According to TASK, H-decorated O vacancy near the interface of amorphous HfO2 on amorphous InGaZn4O7 (6.7 Å deep in a-InGaZn4O7, measured from interface 1) (remark: one site in one model; shallow levels aren't counted; the passivant doesn't stay bonded at the defect; includes a wider rearrangement of the stack; its depth differs with its charge) has an equilibrium charge state for EF = E_VBM of a-InGaZn4O7 of 3 e and a q at EF = E_CBM of amorphous InGaZn4O7 of 1 e.
According to HISS, Ti on Zn's site with added H near the interface of amorphous Al2O3 on amorphous InGaZn4O7 (2.3 Å into the amorphous InGaZn4O7 from interface 1) (remark: one site in one model; shallow levels aren't counted; includes a wider rearrangement of the stack; a lower state of another sort isn't counted) has an equilibrium charge state for EF = E_VBM of a-InGaZn4O7 of 3 e and a q at EF = E_CBM of amorphous InGaZn4O7 of 1 e.